| compound | symmetry | functional | lowest q = 0 optical phonon frequency ν_opt (minus sign if imaginary) [cm^-1] |
|---|---|---|---|
| GaOsSr2 | R3m | SevenNet-l3i5 (machine-learned potential) | 55.14 |